According to HSE06+SOC, conduction electrons in Bi$_2$In$_4$S$_9$ (space group P2$_1$/m) has a Seebeck coefficient at 600 K (doping 1e+18 per cm³) of -609 μV/K, a Seebeck coefficient at 600 K (doping 1e+19 per cm³) of -411 μV/K, a Seebeck coefficient at 600 K (doping 1e+20 per cm³) of -214 μV/K and a Seebeck coefficient at 600 K (doping 1e+21 per cm³) of -34 μV/K.

According to HSE06+SOC, holes in SrCaZnBi2 (space group Cmc21) has a Seebeck coefficient at 600 K (doping 1e+18 per cm³) of -18 μV/K, a Seebeck coefficient at 600 K (doping 1e+19 per cm³) of -5 μV/K and a Seebeck coefficient at 600 K (doping 1e+20 per cm³) of 71 μV/K.

According to r²SCAN+SOC, positive charge carriers (holes) in lithium triniobate (space group C2/c) has a Seebeck coefficient at 600 K (doping 1e+18 per cm³) of 787 μV/K, a Seebeck coefficient at 600 K (doping 1e+19 per cm³) of 589 μV/K, a Seebeck coefficient at 600 K (doping 1e+20 per cm³) of 392 μV/K and a Seebeck coefficient at 600 K (doping 1e+21 per cm³) of 204 μV/K.

At the HSE06+SOC level, positive charge carriers (holes) in rosiaite-type lead metaantimonate shows a Seebeck coefficient at 600 K (doping 1e+18 per cm³) of 599 μV/K, a Seebeck coefficient at 600 K (doping 1e+19 per cm³) of 402 μV/K, a Seebeck coefficient at 600 K (doping 1e+20 per cm³) of 214 μV/K and a Seebeck coefficient at 600 K (doping 1e+21 per cm³) of 88 μV/K.

According to r²SCAN+SOC, positive charge carriers (holes) in Ag$_2$AsPSe$_4$ (space group P1) has a Seebeck coefficient at 600 K (doping 1e+18 per cm³) of 735 μV/K, a Seebeck coefficient at 600 K (doping 1e+19 per cm³) of 537 μV/K, a Seebeck coefficient at 600 K (doping 1e+20 per cm³) of 340 μV/K and a Seebeck coefficient at 600 K (doping 1e+21 per cm³) of 153 μV/K.

At the r²SCAN+SOC level, electrons in BiTaO4 (space group P-1) shows a Seebeck coefficient at 600 K (doping 1e+18 per cm³) of -715 μV/K, a Seebeck coefficient at 600 K (doping 1e+19 per cm³) of -516 μV/K, a Seebeck coefficient at 600 K (doping 1e+20 per cm³) of -319 μV/K and a Seebeck coefficient at 600 K (doping 1e+21 per cm³) of -126 μV/K.

According to HSE06+SOC, holes in SrSi2O5 (space group Cmce) has a Seebeck coefficient at 600 K (doping 1e+18 per cm³) of 719 μV/K, a Seebeck coefficient at 600 K (doping 1e+19 per cm³) of 521 μV/K, a Seebeck coefficient at 600 K (doping 1e+20 per cm³) of 323 μV/K and a Seebeck coefficient at 600 K (doping 1e+21 per cm³) of 133 μV/K.

According to HSE06+SOC, positive charge carriers (holes) in BGaO$_4$Sn (space group Pnma) has a Seebeck coefficient at 600 K (doping 1e+18 per cm³) of 662 μV/K, a Seebeck coefficient at 600 K (doping 1e+19 per cm³) of 464 μV/K, a Seebeck coefficient at 600 K (doping 1e+20 per cm³) of 269 μV/K and a Seebeck coefficient at 600 K (doping 1e+21 per cm³) of 99 μV/K.

According to HSE06+SOC, conduction electrons in BiInS (space group C2/m) has a Seebeck coefficient at 600 K (doping 1e+18 per cm³) of -300 μV/K, a Seebeck coefficient at 600 K (doping 1e+19 per cm³) of -221 μV/K and a Seebeck coefficient at 600 K (doping 1e+20 per cm³) of -83 μV/K.

At the r²SCAN+SOC level, conduction electrons in CaMoO$_6$Sr$_2$ (space group Fm$\bar{3}$m) shows a Seebeck coefficient at 600 K (doping 1e+18 per cm³) of -720 μV/K, a Seebeck coefficient at 600 K (doping 1e+19 per cm³) of -522 μV/K, a Seebeck coefficient at 600 K (doping 1e+20 per cm³) of -326 μV/K and a Seebeck coefficient at 600 K (doping 1e+21 per cm³) of -146 μV/K.

At the r²SCAN+SOC level, positive charge carriers (holes) in AgBaFTe (space group P4/nmm) shows a Seebeck coefficient at 600 K (doping 1e+18 per cm³) of 562 μV/K, a Seebeck coefficient at 600 K (doping 1e+19 per cm³) of 364 μV/K, a Seebeck coefficient at 600 K (doping 1e+20 per cm³) of 173 μV/K and a Seebeck coefficient at 600 K (doping 1e+21 per cm³) of 63 μV/K.

According to r²SCAN+SOC, holes in TlIn3S5 (space group C2/m) has a Seebeck coefficient at 600 K (doping 1e+18 per cm³) of 702 μV/K, a Seebeck coefficient at 600 K (doping 1e+19 per cm³) of 504 μV/K, a Seebeck coefficient at 600 K (doping 1e+20 per cm³) of 309 μV/K and a Seebeck coefficient at 600 K (doping 1e+21 per cm³) of 143 μV/K.

According to r²SCAN+SOC, conduction electrons in MgO$_{16}$W$_4$Zn$_3$ (space group P2) has a Seebeck coefficient at 600 K (doping 1e+18 per cm³) of -680 μV/K, a Seebeck coefficient at 600 K (doping 1e+19 per cm³) of -483 μV/K, a Seebeck coefficient at 600 K (doping 1e+20 per cm³) of -289 μV/K and a Seebeck coefficient at 600 K (doping 1e+21 per cm³) of -123 μV/K.

According to r²SCAN+SOC, holes in BaLaAgTe2S (space group Cmcm) has a Seebeck coefficient at 600 K (doping 1e+18 per cm³) of 611 μV/K, a Seebeck coefficient at 600 K (doping 1e+19 per cm³) of 414 μV/K, a Seebeck coefficient at 600 K (doping 1e+20 per cm³) of 224 μV/K and a Seebeck coefficient at 600 K (doping 1e+21 per cm³) of 84 μV/K.

According to r²SCAN+SOC, electrons in Sr2CaO3 (space group Fddd) has a Seebeck coefficient at 600 K (doping 1e+18 per cm³) of -612 μV/K, a Seebeck coefficient at 600 K (doping 1e+19 per cm³) of -414 μV/K, a Seebeck coefficient at 600 K (doping 1e+20 per cm³) of -222 μV/K and a Seebeck coefficient at 600 K (doping 1e+21 per cm³) of -69 μV/K.

According to r²SCAN+SOC, conduction electrons in BaCaMgPSb (space group Cmc2$_1$) (remark: The undoped crystal's own electrons and holes change the coefficient by 10 μV/K or more up to 10¹⁸ per cm³ at 900 K, and the second set's often at heavier doping and lower temperature too. Those values hang on the gap, and on giving electrons and holes the same relaxation time. r2SCAN usually makes a gap too narrow. HSE06 gives these bands a gap of 1.19 eV) has a Seebeck coefficient at 600 K (doping 1e+18 per cm³) of -498 μV/K, a Seebeck coefficient at 600 K (doping 1e+19 per cm³) of -303 μV/K, a Seebeck coefficient at 600 K (doping 1e+20 per cm³) of -130 μV/K and a Seebeck coefficient at 600 K (doping 1e+21 per cm³) of -40 μV/K.